Simulation summary

We ran HSE06 on r2SCAN geometries on an O atom (neighbours Ga at 1.91 Å (which has 4 O), Ga at 1.92 Å (4 O), Ga at 1.95 Å (5 O); 1.63 Å from the defect) at an O vacancy (charge +2; the missing O was bonded to 2 Ga and 1 Zn; nearest metals Ga at 1.8 Å, Zn at 2.4 Å, Ga at 2.5 Å, Ga at 3.2 Å and Ga at 3.5 Å) in amorphous GaZnO_x (Ga/Zn = 5/1) (remark: such values missed their lab check; a learned potential made the glass) and found that its C_Q(¹⁷O) is 6.17 MHz and its quadrupolar asymmetry is 0.06.
When an O atom (bonded to 1 In, 1 Ga and 2 Zn; 3.97 Å from the defect) at an O vacancy holding one H (charge -1; as H on metal; the missing O was bonded to 1 In, 1 Ga and 2 Zn; nearest metals Ga at 1.7 Å, Zn at 1.9 Å, In at 2.1 Å, Zn at 2.2 Å and Zn at 3.4 Å) in amorphous InGaZnO₄ generated with a cooling rate of 270 K/ps is calculated with HSE06 on r2SCAN geometries (remark: such values missed their lab check; a learned potential made the glass; metals trap two of the electrons, and in HSE06 such forms are almost never as stable as charge +1), the C_Q(¹⁷O) is -2.75 MHz.
We ran HSE06 on r2SCAN geometries on an O atom (bonded to 2 In and 2 Zn; 3.51 Å from the defect) at interstitial H (charge -1; as H on metal; nearest metals Zn at 1.8 Å, In at 2.0 Å, In at 3.3 Å, In at 3.3 Å and In at 3.4 Å) in amorphous InZnO_x (In/Zn = 5/1) (remark: such values missed their lab check; a learned potential made the glass; usually not the lowest form at this charge) and found that its C_Q(¹⁷O) is 4.22 MHz.
We ran r2SCAN on an O atom (bonded to 1 In, 1 Ga and 2 Zn; 3.79 Å from the defect) at an O vacancy holding two H (charge +2; as one H on metal and a hydroxyl; the missing O was bonded to 2 In and 2 Zn; nearest metals In at 1.9 Å, Zn at 2.1 Å, Zn at 2.2 Å, Ga at 3.1 Å and In at 3.2 Å) in non-crystalline In–Ga–Zn oxide with [In]:[Ga]:[Zn] = 1:1:4 (remark: such values missed their lab check; a learned potential made the glass) and found that its C_Q(¹⁷O) is 3.15 MHz and its quadrupolar asymmetry is 0.60.
We ran HSE06 on r2SCAN geometries on an O atom (bonded to 1 Ga and 3 Zn; to 1 Ga and 2 Zn without the defect; 3.98 Å from the defect) at interstitial H (charge +1; as a hydroxyl; nearest metals Zn at 2.3 Å, Zn at 2.4 Å, Zn at 2.5 Å, Zn at 2.6 Å and In at 2.8 Å) in non-crystalline In–Ga–Zn oxide with [In]:[Ga]:[Zn] = 1:3:6 (remark: such values missed their lab check; a learned potential made the glass; includes a lasting rearrangement of the glass; the sign means little, as η is near 1) and found that its C_Q(¹⁷O) is 1.90 MHz.
We ran r2SCAN on an O atom (bonded to 2 In and 2 Zn; 3.08 Å from the defect) at interstitial H (charge -1; as H on metal; nearest metals Zn at 1.6 Å, Zn at 1.7 Å, In at 2.8 Å, Zn at 2.8 Å and Zn at 3.3 Å) in amorphous InZnO_x (In/Zn = 1/2) (remark: such values missed their lab check; a learned potential made the glass; usually not the lowest form at this charge) and found that its C_Q(¹⁷O) is 2.96 MHz and its quadrupolar asymmetry is 0.76.
When an O atom (bonded to 1 In and 2 Ga; 2.64 Å from the defect) at an O vacancy with one H 2.6 Å away (charge -1; as H on metal; the missing O was bonded to 2 In and 1 Ga; the metals nearest to the vacant site are Ga at 1.6 Å, In at 1.9 Å, In at 2.0 Å, Ga at 3.6 Å and In at 3.7 Å) in amorphous InGaO_x (In/Ga = 1/1) is calculated with HSE06 on r2SCAN geometries (remark: such values missed their lab check; a learned potential made the glass; metals trap two of the electrons, and in HSE06 such forms are almost never as stable as charge +1), the C_Q(¹⁷O) is 3.37 MHz.
When an O atom (bonded to 3 In and 1 Ga at 2.00 to 2.21 Å) in amorphous InGaO_x (In/Ga = 2/1) (defect-free, quenched sample 7) is calculated with LAK on r2SCAN geometries (remark: such values missed their lab check; a learned potential made the glass), the C_Q(¹⁷O) is -2.57 MHz.
We ran HSE06 on r2SCAN geometries on an O atom (bonded to 1 In and 2 Ga; 3.03 Å from the defect) at an O vacancy holding two H (charge 0; as two H on metals; the missing O was bonded to 2 In, 1 Ga and 1 Zn; nearest metals Zn at 1.7 Å, Ga at 2.0 Å, In at 2.8 Å, In at 2.8 Å and In at 3.2 Å) in amorphous In-Ga-Zn oxide (In:Ga:Zn = 3:2:1) (remark: such values missed their lab check; a learned potential made the glass; includes a lasting rearrangement of the glass) and found that its C_Q(¹⁷O) is 6.52 MHz.
We ran r2SCAN with semicore states on an O atom (bonded to 2 In and 2 Zn at 2.04 to 2.17 Å) in amorphous InZnO_x (In/Zn = 1/3) (defect-free, quenched sample 5) (remark: such values missed their lab check; a learned potential made the glass; the sign means little, as η is near 1) and found that its C_Q(¹⁷O) is 2.48 MHz.
We ran HSE06 on r2SCAN geometries on an O atom (bonded to 3 In and 1 Zn; 2.88 Å from the defect) at interstitial H (charge +1; as a hydroxyl; nearest metals In at 2.6 Å, Zn at 2.6 Å, In at 2.6 Å, In at 2.7 Å and In at 3.2 Å) in amorphous InZnO_x (In/Zn = 1/1) (remark: such values missed their lab check; a learned potential made the glass) and found that its C_Q(¹⁷O) is -2.90 MHz.
When an O atom (bonded to 2 In and 1 Ga; 3.82 Å from the defect) at interstitial H (charge -1; as H on metal; nearest metals Zn at 1.6 Å, In at 1.9 Å, In at 3.0 Å, In at 3.4 Å and In at 3.5 Å) in amorphous In-Ga-Zn oxide (In:Ga:Zn = 3:1:1) is calculated with LAK on r2SCAN geometries (remark: such values missed their lab check; a learned potential made the glass; usually not the lowest form at this charge), the C_Q(¹⁷O) is 4.44 MHz.
We ran LAK on r2SCAN geometries on an O atom (bonded to 2 In and 2 Ga; 2.69 Å from the defect) at interstitial H (charge -1; as H on metal; nearest metals Ga at 1.5 Å, Ga at 2.5 Å, Ga at 2.7 Å, In at 2.9 Å and In at 3.2 Å) in non-crystalline In–Ga–Zn oxide with [In]:[Ga]:[Zn] = 2:3:1 (remark: such values missed their lab check; a learned potential made the glass; usually not the lowest form at this charge) and found that its C_Q(¹⁷O) is 3.50 MHz.
We ran LAK on r2SCAN geometries on an O atom (bonded to 4 In; 2.78 Å from the defect) at an O vacancy (charge 0; the missing O was bonded to 3 In; nearest metals In at 1.8 Å, In at 2.0 Å, In at 2.6 Å, In at 3.5 Å and In at 3.8 Å) in amorphous-phase In₂O₃ (remark: such values missed their lab check; a learned potential made the glass; the structure isn't a minimum in HSE06) and found that its C_Q(¹⁷O) is 1.94 MHz.
When an O atom (bonded to 2 Ga and 1 Zn; to 2 Ga and 2 Zn without the defect; 3.04 Å from the defect) at an O vacancy (charge +2; the missing O was bonded to 2 Ga and 1 Zn; nearest metals Zn at 2.5 Å, Ga at 2.9 Å, Ga at 2.9 Å, Zn at 2.9 Å and Ga at 3.1 Å) in amorphous GaZnO_x (Ga/Zn = 1/1) is calculated with r2SCAN (remark: such values missed their lab check; a learned potential made the glass; includes a lasting rearrangement of the glass), the C_Q(¹⁷O) is 5.40 MHz and the quadrupolar asymmetry is 0.69.
We ran HSE06 on r2SCAN geometries on an O atom (bonded to 4 Ga; 2.51 Å from the defect) at an O vacancy with two H 4.2 and 7.2 Å away (charge +2; as one H on metal and a hydroxyl; the missing O was bonded to 3 Ga; the metals nearest to the vacant site are Ga at 1.9 Å, Ga at 2.2 Å, Ga at 2.3 Å, Ga at 3.0 Å and Ga at 3.0 Å) in amorphous In-Ga oxide (In:Ga = 1:5) (remark: such values missed their lab check; a learned potential made the glass) and found that its C_Q(¹⁷O) is -2.78 MHz.
We ran r2SCAN with semicore states on an O atom (bonded to 3 In and 1 Zn at 2.09 to 2.48 Å) in non-crystalline In–Ga–Zn oxide with [In]:[Ga]:[Zn] = 4:1:1 (defect-free, quenched sample 5) (remark: such values missed their lab check; a learned potential made the glass) and found that its C_Q(¹⁷O) is -3.11 MHz.
When an O atom (bonded to 3 In and 1 Zn; 2.79 Å from the defect) at an O vacancy with one H 3.4 Å away (charge -1; as H on metal; the missing O was bonded to 1 In, 1 Ga and 2 Zn; the metals nearest to the vacant site are In at 1.4 Å, In at 2.1 Å, In at 2.1 Å, Zn at 3.0 Å and Ga at 3.4 Å) in non-crystalline In–Ga–Zn oxide with [In]:[Ga]:[Zn] = 4:2:3 is calculated with LAK on r2SCAN geometries (remark: such values missed their lab check; a learned potential made the glass; metals trap two of the electrons, and in HSE06 such forms are almost never as stable as charge +1), the C_Q(¹⁷O) is 3.55 MHz.
When an O atom (bonded to 1 In and 2 Zn; 3.20 Å from the defect) at an O vacancy with one H 3.7 Å away (charge -1; as H on metal; the missing O was bonded to 2 In and 2 Zn; the metals nearest to the vacant site are Zn at 1.8 Å, In at 2.0 Å, Zn at 2.3 Å, In at 2.7 Å and In at 3.4 Å) in non-crystalline In–Ga–Zn oxide with [In]:[Ga]:[Zn] = 5:1:6 is calculated with LAK on r2SCAN geometries (remark: such values missed their lab check; a learned potential made the glass; it may ionize in a larger cell; metals trap two of the electrons, and in HSE06 such forms are almost never as stable as charge +1), the C_Q(¹⁷O) is -3.67 MHz.
When an O atom (bonded to 1 Ga and 3 Zn; 3.00 Å from the defect) at an O vacancy with one H 3.1 Å away (charge -1; as H on metal; the missing O was bonded to 1 In, 1 Ga and 2 Zn; the metals nearest to the vacant site are In at 1.7 Å, In at 2.1 Å, Zn at 2.2 Å, Ga at 2.7 Å and Zn at 3.2 Å) in amorphous In-Ga-Zn oxide (In:Ga:Zn = 1:1:2) is calculated with r2SCAN (remark: such values missed their lab check; a learned potential made the glass; metals trap two of the electrons, and in HSE06 such forms are almost never as stable as charge +1; includes a lasting rearrangement of the glass), the C_Q(¹⁷O) is 1.98 MHz and the quadrupolar asymmetry is 0.57.
We ran r2SCAN with semicore states on an O atom (bonded to 1 Ga and 3 Zn at 1.94 to 2.24 Å) in non-crystalline In–Ga–Zn oxide with [In]:[Ga]:[Zn] = 2:1:3 (defect-free, quenched sample 5) (remark: such values missed their lab check; a learned potential made the glass) and found that its C_Q(¹⁷O) is 2.71 MHz.
We ran HSE06 on r2SCAN geometries on an O atom (bonded to 3 Ga; 2.86 Å from the defect) at an O vacancy holding one H (charge -1; as H on metal; the missing O was bonded to 3 Ga; nearest metals Ga at 2.0 Å, Ga at 2.0 Å, Ga at 2.6 Å, Ga at 2.7 Å and Ga at 3.0 Å) in amorphous-phase Ga₂O₃ (remark: such values missed their lab check; a learned potential made the glass; metals trap two of the electrons) and found that its C_Q(¹⁷O) is 5.36 MHz.
When an O atom (bonded to 4 Zn; 2.78 Å from the defect) at an O vacancy holding one H (charge -1; as H on metal; the missing O was bonded to 2 Ga and 1 Zn; nearest metals Ga at 1.4 Å, Ga at 1.6 Å, Zn at 1.7 Å, Zn at 3.2 Å and Zn at 3.3 Å) in amorphous GaZnO_x (Ga/Zn = 1/5) is calculated with LAK on r2SCAN geometries (remark: such values missed their lab check; a learned potential made the glass; it may ionize in a larger cell; metals trap two of the electrons, and in HSE06 such forms are almost never as stable as charge +1), the C_Q(¹⁷O) is 1.57 MHz.
We ran r2SCAN on an O atom (bonded to 2 Ga and 2 Zn; 2.64 Å from the defect) at an O vacancy (charge +2; the missing O was bonded to 2 Ga and 1 Zn; nearest metals Ga at 1.9 Å, Zn at 2.3 Å, Ga at 2.6 Å, Zn at 3.2 Å and Zn at 3.2 Å) in non-crystalline In–Ga–Zn oxide with [In]:[Ga]:[Zn] = 1:2:1 (remark: such values missed their lab check; a learned potential made the glass) and found that its C_Q(¹⁷O) is 2.47 MHz and its quadrupolar asymmetry is 0.66.